Simulation summary

## polar orthorhombic (Pca21) Hf0.5Zr0.5O2 with S on 3.12% of the anion sites, no applied stress, random alloy modelled by one Hf16Zr16O62S2 SQS, single-domain, axis convention: 1 the longest axis, 3 parallel to P on the fluorite-referenced branch
r2SCAN+rVV10 results
remark: not checked against measurements
piezoelectric constant d33: -3.0 pm/V
piezoelectric constant d31: -1.6 pm/V
piezoelectric constant d32: -2.9 pm/V
piezoelectric constant d15: -2.2 pm/V
piezoelectric constant d24: 8.8 pm/V
piezoelectric constant d33,f of a clamped film (along c): -4.50 pm/V

## amorphous InGaZnO4 (cooled at 270 K/ps), O atom (bonded to 1 In, 1 Ga and 1 Zn; to 1 In, 1 Ga and 2 Zn without the defect; 1.70 Å from the defect) at interstitial H (charge +1; as a hydroxyl; nearest metals Zn at 2.3 Å, In at 2.6 Å, Ga at 2.6 Å, Zn at 2.7 Å and In at 3.0 Å)
r2SCAN results
remark: not checked against measurements; a learned potential made the glass; without the cell's charged background, about 0.2 eV higher per unit of positive charge; with the core hole its sign may differ
initial-state O 1s binding-energy shift (relative to its element's mean in the defect-free film): 0.06 eV
initial-state O 1s binding-energy shift (relative to the same atom without the defect): -0.50 eV

## alpha-quartz SiO2, Ir interstitial defect, charge +1, spin 1, about C2 symmetry, nucleus: O with 2 Si at 1.63 Å, 2.67 Å from the atom with the most spin, mean of 2 alike
HSE06 results
principal ¹⁷O hyperfine value (smallest in size): -14.6 MHz
principal ¹⁷O hyperfine value (middle in size): -14.8 MHz
principal ¹⁷O hyperfine value (largest in size): -28.1 MHz
core-polarization part of the isotropic ¹⁷O hyperfine coupling: 3.19 MHz

## In-Ga-Zn oxide (amorphous, 1:3:2 metal atomic ratio), O atom (bonded to 1 In, 1 Ga and 1 Zn; 3.84 Å from the defect) at interstitial H (charge -1; as H on metal; nearest metals In at 1.8 Å, Zn at 2.2 Å, Zn at 2.9 Å, Zn at 2.9 Å and Ga at 3.1 Å)
r2SCAN results
remark: not checked against measurements; a learned potential made the glass; usually not the lowest form at this charge; includes a lasting rearrangement of the glass; without the cell's charged background, about 0.2 eV higher per unit of positive charge; with the core hole its sign may differ
initial-state O 1s binding-energy shift (relative to its element's mean in the defect-free film): -0.10 eV
initial-state O 1s binding-energy shift (relative to the same atom without the defect): -0.04 eV

## H/Si(100)-(2×1) at 1 ML coverage (one H on each dimerized Si), band of the twist of CH2 bonded to C and N (one mode per cell) at the reacting site after the step Si-H* + Hf(NEtMe)4 → Si-NEtMe* + HfH(NEtMe)3, supercell cross-section 1.2 nm²
r2SCAN+rVV10 results
remark: not checked against measurements; this method's intensities are noisy on Si and Ge, and weak ones by twofold or more; the product may have lower forms
infrared intensity (per cell, field normal to the surface): 0.1 km/mol

## gas-phase electron-impact dissociative ionization NbO(NH2)2 + e⁻ → NH2⁺ + NbO(NH2) + 2e⁻
B2GP-PLYP-D3(BJ)//ωB97X-D3(BJ) results
remark: not checked against measurements
thermochemical threshold energy at 0 K: 15.64 eV

## gas-phase dissociative ionization e⁻ + InH(OiPr) → In(OiPr)⁺ + H + 2 e⁻
B2GP-PLYP-D3(BJ)//ωB97X-D3(BJ) results
remark: not checked against measurements
thermochemical threshold energy at 0 K: 9.00 eV

## the reaction cyclo[CH(SiH3)CHCHCHCH]* → (Cp)* + SiH3* on Ni-terminated δ-Ni2Si(100) (axes b < a < c)
optB88-vdW//rev-vdW-DF2 results
remark: the same calculation in rev-vdW-DF2 missed its lab check; it probably has a faster way to split
activation barrier from the adsorbed reactant: 1.18 eV
energy of the transition state relative to the gas-phase reactant: -1.68 eV

## monoclinic (P21/c) HfO2 with Al on 12.5% of the cation sites and compensating vacancies on 3.12% of the O sites, with the dopants filling adjacent cation planes in turn, normal to the polar phase's b axis, stress-free, Hf28Al4O62 cell
r2SCAN results
mean static permittivity (at fixed strain): 16.7
lowest principal static permittivity (at fixed strain): 14.4
middle principal static permittivity (at fixed strain): 17.0
highest principal static permittivity (at fixed strain): 18.6

## HF/α-Al2O3(0001) adsorption system (2.9 molecules nm⁻², initially clean surface), 1.37 nm^2 surface supercell
r2SCAN+rVV10 results
number of broken back bonds in the cell: 0.0

## reaction NbCp(CO)4(g) + 16/3 SiH2Cl2(g) → NbSi2(s) + 10/3 SiHCl3(g) + 5/3 CH3CCH(g) + 4 CO(g) + 5/2 H2(g) + 2/3 HCl(g)
r2SCAN+rVV10//rev-vdW-DF2 results
remark: this method missed its lab check, putting depositions too far uphill
electronic reaction energy: 4.76 eV
reaction free energy with each gas at 1 bar (200 °C): 0.74 eV
reaction free energy with each gas at 1 bar (300 °C): -0.03 eV
reaction free energy with each gas at 1 bar (400 °C): -0.80 eV

## scandium-doped wurtzite GaN (16.7% of cation sites) with dopants filling consecutive basal planes in turn, Ga40Sc8N48 periodic cell, no epitaxial constraint, relaxed lattice, free of domain walls
r2SCAN results
remark: not checked against measurements
piezoelectric constant e33: 0.79 C/m²
piezoelectric constant e31: -0.36 C/m²
piezoelectric constant e15: -0.32 C/m²
piezoelectric constant e31,f of a clamped film: -0.61 C/m²

## clean Co(0001), ordered monolayer of the carboxylic acid C5H10O2 (R-COOH → RCOO* + ½ H2, R = butyl), 4.76 × 10¹⁴ molecules/cm², 1 per cell
rev-vdW-DF2 results
remark: not checked against measurements; uncertain by about 0.2 μB
change in the ferromagnetic slab's spin moment on coating: 0.0 μB per molecule

## surface reaction CH2CHO* + O* ⟶ CH2CO* + OH* on the Mo(110) slab
r2SCAN+rVV10//rev-vdW-DF2 results
remark: not checked against measurements
reaction energy (each species adsorbed separately): 0.85 eV

## tetragonal ZrO2, vanadium replacing Zr
HSE06 results
remark: not converged with the cell's size; less sure for a partly filled d or f shell; a charge may not be stable; the host's gap may be too narrow; this method missed its lab check
transition level above valence band (-2/-3): 5.56 eV
transition level below conduction band (-2/-3): 0.18 eV

## gaseous GaMe2Cl
PBE0-D3(BJ) results
Ga-C distance (centre to ligand): 1.942 Å
Ga-Cl distance (centre to ligand): 2.169 Å
intrinsic atomic orbital charge on the central Ga: 0.92 e
Bader charge on the central Ga: 1.39 e

## (0001) face of beta-Si3N4 with a mixed termination of 6.0 Cl and 6.0 NH per square nanometre, reaction Cl* + SiMe3(NMe2) → NMe2* + SiMe3Cl (SiMe3(NMe2) = (dimethylamino)trimethylsilane), simulation cell cross-section 1.50 nm²
r2SCAN+rVV10 results
remark: not checked against measurements
reaction energy (from the separated reactants to the adsorbed products): -0.55 eV
reaction energy (from the separated reactants to the separated products): -0.23 eV
desorption energy of the gaseous product: 0.31 eV

## BaPb in Cmcm, no. 63, DFT-r2SCAN optimised structure, c0 < a0 < b0
LAK + Boltzmann transport with a constant relaxation time results
remark: the same calculation in r2SCAN missed its lab check on Hall coefficients for a constant mean free path; a component's sign depends on the scattering that is assumed; so anisotropic that a polycrystal's value can lie far from the mean
ordinary weak-field Hall coefficient at 295 K (negative if electron-like) (field along a): -30.4 ×10⁻¹⁰ m³/C
ordinary weak-field Hall coefficient at 295 K (negative if electron-like) (field along b): 8.60 ×10⁻¹⁰ m³/C
ordinary weak-field Hall coefficient at 295 K (negative if electron-like) (field along c): -22.8 ×10⁻¹⁰ m³/C
ordinary weak-field Hall coefficient at 295 K (negative if electron-like) (averaged over directions): -14.9 ×10⁻¹⁰ m³/C

## gaseous TaCl5, 10 Pa in N2 diluent (100 Pa)
unimolecular rate theory on ωB97M-V//PBE0-D3(BJ) results
remark: this method missed its lab check on main-group rates
log10 of an upper bound on the total one-step unimolecular decomposition rate in s⁻¹ (100 °C): -30.1
log10 of an upper bound on the total one-step unimolecular decomposition rate in s⁻¹ (200 °C): -20.1
log10 of an upper bound on the total one-step unimolecular decomposition rate in s⁻¹ (300 °C): -13.6
log10 of an upper bound on the total one-step unimolecular decomposition rate in s⁻¹ (400 °C): -9.1
temperature at which an upper bound on the total one-step unimolecular decomposition rate reaches 0.01 s⁻¹: 690 °C

## ZnO, Cu replacing Zn, charge 0, spin 1/2, about Cs symmetry, nucleus: Zn with 4 O at 1.96 to 1.99 Å, 3.17 Å from the atom with the most spin, mean of 2 alike
DD-PBE0 on HSE06 geometries results
remark: its structure isn't quite that of the measured centre
quadrupole coupling eQVzz/h of ⁶⁷Zn: -3.79 MHz
net spin on the atom (in its Voronoi cell): 0.001 electrons

## ZrN in Fm-3m, no. 225, free-standing (111) slab, 0.66 nm thick,, 5 atomic planes, both outermost planes Zr, [10-1] transport at 300 K
RPBE on rescaled r2SCAN geometries results
remark: not checked against measurements
ballistic conductance per width: 5.09 G₀/nm
ballistic conductance per cross-sectional area: 0.592 ×10¹⁵ S/m²
ratio to the bulk's ballistic conductance per area: 0.532
ratio to the bulk's conductivity (at the same constant relaxation time): 0.175
share of the ballistic conductance in the majority spin channel: 22 %

## amorphous In-Ga-Zn oxide (In:Ga:Zn = 5:1:6), O atom (bonded to 2 In and 2 Zn at 2.07 to 2.19 Å), defect-free, quenched sample 2
r2SCAN results
remark: such values missed their lab check; a learned potential made the glass
quadrupole coupling C_Q of ¹⁷O: -3.54 MHz
field-gradient asymmetry η: 0.31

## third transition state in the aqueous oxidation of the In-P bond of In(OH)2(H2O)-PH2 (a cluster model of InP) by HO2⁻, 3 further explicit waters, etchant at 1 mol/L, multistep oxidation; at this point: 2 H transfers
ωB97M-V/SMD//B3LYP-D4 results
In-P Wiberg bond order (bond to the leaving group): 0.51
intrinsic atomic orbital charge on the central In: 1.39 e
intrinsic atomic orbital charge on the leaving P: 0.75 e

## formation of the RuF2⁺/O⁻ ion pair in electron collisions with free RuOF2 molecules
ωB97M-V//ωB97X-D3(BJ) results
remark: not checked against measurements; unsure, as CCSD(T) disagrees
thermochemical threshold energy at 0 K: 12.81 eV

## a-SiBCN containing 8 at.% H (Si₂₈B₂₄N₅₄C₈H₁₀ cell), reaction B-N + H2 → B-H + H-N of one molecule with one B-N bond, at one 1.46 Å bond picked as typical, with the attacked B bonded to 2 N and 1 C, and the leaving N to 2 B and 1 Si at angles of 113° and 137° to the bond
r2SCAN+rVV10 results
remark: this method missed its lab check on reaction energies; the glass is a bond-switching model; this glass's gap and easiest reactions may be those of defects
reaction energy (from the free gas and the empty glass, negative if favourable): -0.30 eV

## tungstenite (WS2) in P63/mmc, no. 194, H interstitial defect, 2H polytype, at the measured lattice, charge -1, atom: S with 3 W at 2.37 to 2.40 Å, 4.4 Å from the defect
r2SCAN ΔSCF results
remark: such values missed their lab check, which had only other elements
core-level S 2p binding-energy shift (relative to the perfect crystal): -0.45 eV
initial-state part of the S 2p shift (relative to the perfect crystal): -0.45 eV
final-state (screening) part of the S 2p shift (relative to the perfect crystal): 0.00 eV

## B in place of one Ti atom 1.0 Å below the Si-terminated C54-TiSi2(111) surface, axes a < b < c, B relaxes off the site
RPBE on rescaled rev-vdW-DF2 geometries results
remark: the same calculation in rev-vdW-DF2 missed its lab check on pure metals; the clean surface is partly reconstructed; a host atom moved far off its site
substitution energy (B taken from gaseous BH3 minus 3/2 H2, Ti returned to solid Ti): 2.08 eV

## In-Ga-Zn oxide (amorphous, 2:3:1 metal atomic ratio), Ga atom (bonded to 5 O; to 4 O without the defect; 2.64 Å from the defect) at interstitial H (charge -1; as a hydroxyl; nearest metals Ga at 2.4 Å, In at 2.6 Å, Ga at 2.6 Å, In at 3.0 Å and Zn at 3.1 Å)
LAK on r2SCAN geometries results
remark: such values missed their lab check; a learned potential made the glass; metals trap two of the electrons, and in HSE06 such forms are almost never as stable as charge +1
quadrupole coupling C_Q of ⁷¹Ga: 27.4 MHz

## InP, Hf replacing In
r2SCAN+rVV10 with HSE06 band edges results
remark: this method missed its lab check
highest stable charge: 1 e
lowest stable charge: 0.00 e

## hydrogenated amorphous silicon carbon nitride (SiCN:H) with 21 at.% H (model composition Si46N32C26H28), one CO2 molecule, bottleneck in one cell, ring of 10 Si + 6 C + 4 N, center 1.66 Å from the closest atom of the pristine glass, closest contact d(O–H) = 2.18 Å
transition-state theory on r2SCAN+rVV10 results
remark: not checked against measurements; the glass is a bond-switching model; for the intact gas, which may also react with the glass; uncertain by an order of magnitude or more; a real film may be far more permeable
log10 of the permeability in mol/(m s Pa) (that cell's, dilute gas, 25 °C): -22.8
log10 of the permeability in mol/(m s Pa) (that cell's, dilute gas, 200 °C): -20.0
log10 of the permeability in mol/(m s Pa) (that cell's, dilute gas, 400 °C): -18.5

## clean strained-Ge (001) surface (2×1, −3.0% in-plane strain), reaction SiH2Cl2(g) → SiHCl2* + H* (dissociative adsorption) at the two atoms of one dimer (bare Ge and bare Ge), periodic surface cell, 2.41 nm²
r2SCAN+rVV10 results
Si-Ge distance at the transition state (a bond that the reaction forms): 2.81 Å
H-Ge distance at the transition state (a bond that the reaction forms): 1.80 Å
Si-H distance at the transition state (a bond that the reaction breaks): 1.62 Å
lower bound on the transition state's imaginary frequency: 152 cm-1

## near-interfacial V_O in an amorphous Al2O3/In3GaZn2O8 bilayer, both layers amorphous, site in the amorphous In3GaZn2O8 film, 6.7 Å off interface 2, CN = 4 (In)
r2SCAN results
remark: one site in one model; shallow levels aren't counted; the defect moves or rebonds away from this site; a lower structure may be missing
stable charge across the gap of amorphous In3GaZn2O8: 2 e